Calculated properties

With r²SCAN, we obtain for an In atom (bonded to 5 O at 2.07 to 2.22 Å) in amorphous InGaZnO4 of low density (4.75 g/cm³) (defect-free, quenched sample 3) (remark: such values missed their lab check, which had only other elements; a learned potential made the glass) a ¹¹⁵In C_Q of -205 MHz and a η_Q of 0.61.